r²SCAN+rVV10 run on non-crystalline SiO2 with 4.1 surface OH groups per square nanometer, reaction O-[C3H9Si]* + Co(iPr-amd)2 → O-Co(iPr-amd)* + [C3H9Si]iPr-amd (Co(iPr-amd)2 = bis(N,N'-diisopropylacetamidinato)cobalt) at a full inhibitor layer of (dimethylamino)trimethylsilane (bound by SiMe3(NMe2) + H* → SiC3H9* + C2H7N; 2.8 per nm²), in-plane cell area 1.45 nm² (remark: not checked against measurements; one patch of a glass that a learned potential made; the slab has a lower form) finished: reaction energy before product desorption, relative to the separated reactants = 1.57 eV
transition-state theory on optB88-vdW//r²SCAN+rVV10 run on ruthenium (0001) surface with an ordered (2×2) oxygen adlayer in hcp hollows at 1/4 monolayer coverage, bis(ethylcyclopentadienyl)ruthenium adsorbed on a full inhibitor layer of (dimethylamino)trimethylsilane (bound by SiMe3(NMe2) → SiC3H9* + C2H6N*; 1.1 per nm²), less one molecule per cell,, A = 1.76 nm², P = 10 Pa (remark: not checked against measurements; with estimated vibrations) finished: log10 of the equilibrium fractional coverage by the intact molecule at 250 °C, ignoring reactions = 0.0
r²SCAN+rVV10 run on bare (111) face of copper, reaction [C6H6N]* + AlCl3 → Cl* + [C6H6N]AlCl2 at a full inhibitor layer of aniline (bound by aniline → C6H6N* + ½ H2; 5.4 per nm²), less one molecule per cell,, in-plane cell area 1.48 nm² finished: reacting Al···N separation at the transition state = 2.97 Å, reacting Al···Cl separation at the transition state = 2.17 Å, reacting Cl···Cu separation at the transition state = 2.43 Å
r²SCAN+rVV10 run on monoclinic HfO2(001) after amination to coverages of 3.8 nm⁻² bridging NH2 and 3.8 nm⁻² bridging OH, reaction N-H* + HfCl4 → N-HfCl3* + HCl, in-plane cell area 1.06 nm² (remark: the slab has a lower form) finished: net Bader charge of the reacting N atom at the TS = -1.56 e, net Bader charge of the reacting H atom at the TS = 0.37 e, net Bader charge of the reacting Hf atom at the TS = 2.54 e, net Bader charge of the reacting Cl atom at the TS = -0.46 e
HSE06-D3(BJ)//r²SCAN+rVV10 run on amorphous MoO3 with 4.1 OH per nm² (a model of molybdenum's native oxide), reaction O-[C6H11]* + Hf(NMe2)4 → O-Hf(NMe2)3* + [C6H11]NMe2 (Hf(NMe2)4 = tetrakis(dimethylamido)hafnium) at a full inhibitor layer of 3-hexyne (bound by hexyne + H* → C6H11*; 2.7 per nm²), less one molecule per cell,, 1.46 nm² cell (remark: not checked against measurements; one patch of a glass that a learned potential made) finished: reaction energy before product desorption, relative to the separated reactants = -1.79 eV, reaction energy from the separated reactants to the separated products = -1.24 eV
rev-vdW-DF2//r²SCAN+rVV10 run on clean TiN(100), reaction MoCl5 → MoCl4* + Cl* at a full inhibitor layer of benzenethiol (bound by PhSH → C6H5S* + ½ H2; 2.8 per nm²), in-plane cell area 1.78 nm² (remark: not checked against measurements; the inhibitors move aside, over an unknown barrier) finished: reaction energy before product desorption, relative to the separated reactants = -2.48 eV
transition-state theory on rev-vdW-DF2//r²SCAN+rVV10 run on bare (110) face of tungsten, reaction ZrCp(NMe2)3 → C11H22N3Zr* + H* (by C-H scission; ZrCp(NMe2)3 = (cyclopentadienyl)tris(dimethylamido)zirconium) at a full inhibitor layer of butanethiol (bound by BuSH → C4H9S* + ½ H2; 6.1 per nm²), A = 1.48 nm², P = 10 Pa (remark: not checked against measurements; from a constrained structure, not a true saddle; with estimated vibrations) finished: Arrhenius activation energy referenced to the adsorbed state at 250 °C = 7.13 eV, log10[k(250 °C)/s⁻¹] for the adsorbed precursor state reacting = -60.8, log10 of the reaction probability per impingement at T = 250 °C = -76.6
r²SCAN+rVV10 run on wz-CoO(0001) with 5.7 bridging OH nm⁻², as a model of the native oxide on cobalt, H2O adsorbed on a full inhibitor layer of butanethiol (bound by BuSH + OH* → C4H9S* + H2O; 5.7 per nm²), in-plane cell area 1.40 nm² (remark: includes a rearrangement of the surface) finished: adsorption-induced dipole moment per cell, positive if its positive end points away from the surface = 0.05 e Å, ZPE correction to E_ads = 0.09 eV, adsorption entropy from harmonic vibrational frequencies at 250 °C and 1 bar = -155 J/(mol K)
transition-state theory on rev-vdW-DF2//r²SCAN+rVV10 run on dimerized (100) face of Si0.5Ge0.5 (2×1 reconstruction, every dimer atom singly H-terminated), SiCl4 adsorbed, A = 1.22 nm², P = 10 Pa (remark: not checked against measurements; one random arrangement of the alloy) finished: log10 of the equilibrium fractional coverage by the intact molecule at 250 °C, ignoring reactions = -9.6
optB88-vdW//r²SCAN+rVV10 run on hydroxylated m-ZrO2(-111) with 4.5 bridging OH/nm², reaction Ru(acac)2(CO)2 → RuC12H14O6* (in which its C bonds to the surface's O; Ru(acac)2(CO)2 = bis(acetylacetonato)dicarbonylruthenium), in-plane cell area 1.33 nm² (remark: r2SCAN+rVV10 missed its lab check on barriers; the saddle may be that of another motion) finished: saddle-point energy relative to the isolated reactants = 0.75 eV
optB88-vdW//r²SCAN+rVV10 run on β-Si3N4(0001) with 6.0 OH and 6.0 NH per nm², carrying the product of O-H* + Ru(EtCp)(NC4H4) → O-Ru(EtCp)* + pyrrole, reaction Ru(EtCp)* + H2 → RuH* + EtCpH, in-plane cell area 1.50 nm² (remark: not checked against measurements; other bonds change too; the slab has a lower form) finished: reaction energy before product desorption, relative to the separated reactants = -0.52 eV, reaction energy from the separated reactants to the separated products = 2.74 eV, gaseous product desorption energy = 3.25 eV
ωB97M-V//r²SCAN+rVV10 run on non-crystalline Al2O3 with 7.2 surface OH groups per square nanometer, reaction SiPh(OMe)3 → SiPh(OMe)2* + OMe* (with one of the surface's OH pulled off it and onto the Si, so that the unit has no bond to the surface; SiPh(OMe)3 = trimethoxy(phenyl)silane), in-plane cell area 2.22 nm² (remark: not checked against measurements; a product has no bond to the surface, and might desorb; one patch of a glass that a learned potential made; the slab has a lower form) finished: reaction energy before product desorption, relative to the separated reactants = -1.20 eV
transition-state theory on rev-vdW-DF2//r²SCAN+rVV10 run on bare Ge(100) slab with buckled Ge–Ge dimers in p(2×2) periodicity, reaction Si3H8 → Si2H5* + SiH3*, A = 1.28 nm², P = 10 Pa (remark: this method missed its lab check on sticking probabilities; a lower path may exist; with estimated vibrations) finished: log10 of the net turnover frequency in s⁻¹ at 150 °C, neglecting competing reactions = -4.4, log10 of the net turnover frequency in s⁻¹ at 250 °C, neglecting competing reactions = -3.8, log10 of the net turnover frequency in s⁻¹ at 350 °C, neglecting competing reactions = -3.3, log10 of the net turnover frequency in s⁻¹ at 450 °C, neglecting competing reactions = -2.9
transition-state theory on rev-vdW-DF2//r²SCAN+rVV10 run on a-Si2N2O with NH2, OH and NH surface densities of 1.7, 3.4 and 3.4 nm⁻², bis(ethylbenzene)molybdenum adsorbed, A = 1.18 nm², P = 10 Pa (remark: not checked against measurements; one patch of a glass that a learned potential made; the slab has a lower form) finished: log10 of the equilibrium fractional coverage by the intact molecule at 250 °C, ignoring reactions = -7.3
transition-state theory on optB88-vdW//r²SCAN+rVV10 run on non-crystalline InGaZnO4 with 6.9 surface OH groups per square nanometer, MoF6 adsorbed, in-plane cell area 1.16 nm² (remark: not checked against measurements; a lower, reacted state exists; includes a rearrangement of the surface; one patch of a glass that a learned potential made; the slab has a lower form) finished: Arrhenius activation energy of molecular desorption at 250 °C = 1.88 eV, base-10 logarithm of the rate constant for desorption of the intact molecule in s⁻¹ at 150 °C = -4.5, base-10 logarithm of the rate constant for desorption of the intact molecule in s⁻¹ at 250 °C = -0.2, base-10 logarithm of the rate constant for desorption of the intact molecule in s⁻¹ at 350 °C = 2.7, base-10 logarithm of the rate constant for desorption of the intact molecule in s⁻¹ at 450 °C = 4.7
transition-state theory on r²SCAN+rVV10 run on bare (110) face of molybdenum, reaction C5H15N2Si* → CH3* + C4H12N2Si* at a full inhibitor layer of tris(dimethylamino)(methyl)silane (bound by SiMe(NMe2)3 → SiC5H15N2* + C2H6N*; 1.3 per nm²), in-plane cell area 1.54 nm² (remark: this method missed its lab check on layers' densities and losses; a higher saddle may lie on the way; with estimated vibrations) finished: Arrhenius parameter E_a for the forward rate constant at 250 °C = 0.80 eV, log10 of the forward-reaction A-factor (in 1/s) at 250 °C = 12.6, log10 of the forward rate constant in s⁻¹ at 250 °C = 4.9, base-10 logarithm of the per-site forward rate in s⁻¹ at 250 °C, assuming no reverse reaction = 4.9
transition-state theory on optB88-vdW//r²SCAN+rVV10 run on bare (111) face of platinum, reaction MoCl5 → MoCl4* + Cl* at a full inhibitor layer of butylphosphonic acid (bound by BuPO3H2 → PC4H10O3* + ½ H2; 4.8 per nm²), less one molecule per cell,, A = 1.67 nm², P = 10 Pa (remark: not checked against measurements; the product can fall back, so it assumes a further step that takes 1 s; the reference layer relaxed to a lower form; with estimated vibrations) finished: log10 of the net turnover frequency in s⁻¹ at 250 °C, neglecting competing reactions = 0.4, log10 of the net turnover frequency in s⁻¹ at 400 °C, neglecting competing reactions = -1.2, log10 of the net turnover frequency in s⁻¹ at 550 °C, neglecting competing reactions = -3.4
transition-state theory on rev-vdW-DF2//r²SCAN+rVV10 run on bare cubic TaN(100), distorted, reaction HfCp(NMe2)3 → C11H22HfN3* + H* (by C-H scission, on the surface's metal atoms; HfCp(NMe2)3 = (cyclopentadienyl)tris(dimethylamido)hafnium), 1.54 nm² cell, gas at 10 Pa (remark: this method missed its lab check on sticking probabilities; a structure isn't fully relaxed; its electronic state is in doubt; the ideal slab's distortion is peculiar to this cell; with estimated vibrations) finished: log10 of the back-reaction rate constant in s⁻¹ at 250 °C = -2.5, log10 of the reaction probability per impingement at T = 250 °C = 0.0
r²SCAN+rVV10 run on AlN(0001), with NH2 on three in four of the top Al atoms and NH3 on the rest, carrying the product of Mo(PhEt)2 → Mo(PhEt)* + PhEt, H2 adsorbed, in-plane cell area 1.00 nm² (remark: its electronic state is in doubt; the polar slab has an unscreened field; the precursor's own reaction is doubtful) finished: shortest H–H distance between the molecule and the surface = 2.54 Å, net Bader charge on the adsorbed molecule = 0.00 e
transition-state theory on r²SCAN+rVV10 run on Cu2O(100) with 5.6 bridging OH per nm² (a model of copper's native oxide), carrying the product of O-H* + Ru(EtCp)(NC4H4) → O-Ru(EtCp)* + pyrrole, reaction Ru(EtCp)* + H2 → RuH(EtCp)* + H* (with that H on an atom that held the fragment), A = 1.43 nm², P = 10 Pa (remark: not checked against measurements; a lower path may exist; the precursor's own reaction is doubtful; with estimated vibrations) finished: log10 of the frequency factor for reaction of the adsorbed molecule in s⁻¹ at 250 °C = 11.0, log10[k(250 °C)/s⁻¹] for the adsorbed precursor state reacting = 1.8
r²SCAN+rVV10 run on clean RuO2(110), tetrakis(dimethylamido)hafnium adsorbed, in-plane cell area 1.18 nm² (remark: r2SCAN+rVV10's magnetism here may be an artefact) finished: adsorption-induced dipole moment per cell, positive if its positive end points away from the surface = 1.14 e Å, Δφ on adsorption = -1.73 eV, ZPE correction to E_ads = 0.17 eV, adsorption entropy from harmonic vibrational frequencies at 250 °C and 1 bar = -313 J/(mol K)
transition-state theory on r²SCAN+rVV10 (no better than guessing on published processes) run on bare Ru(0001) versus amorphous Al2O3 with 7.2 F per nm², initial uptake of bis(cyclopentadienyl)ruthenium with no inhibitor, precursor at 10 Pa (remark: this method missed its lab check on sticking probabilities; first steps on ideal surfaces, not a film's selectivity; one patch of a glass that a learned potential made; the limits are for a further step that takes 1 s or no time; the slab has a lower form; this approach missed its lab check on selectivity; uptake on Ru(0001) may be too high; uptake on fluorinated Al2O3 may be too low) finished: lower bound on log10 of the Ru(0001)-to-fluorinated-Al2O3 uptake rate ratio (150 °C) = 31.2, lower bound on log10 of the Ru(0001)-to-fluorinated-Al2O3 uptake rate ratio (250 °C) = 26.1, lower bound on log10 of the Ru(0001)-to-fluorinated-Al2O3 uptake rate ratio (350 °C) = 22.6, upper bound on log10 of the ratio of the uptake rate on Ru(0001) to that on fluorinated Al2O3 at 150 °C = 38.9, upper bound on log10 of the ratio of the uptake rate on Ru(0001) to that on fluorinated Al2O3 at 250 °C = 34.7, upper bound on log10 of the ratio of the uptake rate on Ru(0001) to that on fluorinated Al2O3 at 350 °C = 31.8
transition-state theory on optB88-vdW//r²SCAN+rVV10 (no better than guessing on published processes) run on clean Ru(0001) compared with amorphous HfO2 with an OH density of 6.7 nm⁻², initial uptake of methoxo(methyl)bis(methylcyclopentadienyl)hafnium with no inhibitor, under 10 Pa of precursor (remark: r2SCAN+rVV10 missed its lab check on sticking probabilities; first steps on ideal surfaces, not a film's selectivity; one patch of a glass that a learned potential made; this approach missed its lab check on selectivity; uptake on HfO2 may be too low; uptake on Ru(0001) may be too high) finished: log10(R_Ru(0001)/R_HfO2) for uptake at 350 °C = 2.8
transition-state theory on optB88-vdW//r²SCAN+rVV10 run on amorphous WO3 with 4.1 OH per nm² (a model of tungsten's native oxide), reaction Mo(MeCp)(CO)2(NO) → Mo(MeCp)(CO)(NO)* + CO (Mo(MeCp)(CO)2(NO) = dicarbonyl(methylcyclopentadienyl)(nitrosyl)molybdenum), 1.46 nm² cell, gas at 10 Pa (remark: r2SCAN+rVV10 missed its lab check on sticking probabilities; a lower path may exist; one patch of a glass that a learned potential made; with estimated vibrations) finished: log10[k(250 °C)/s⁻¹] for the adsorbed precursor state reacting = 0.7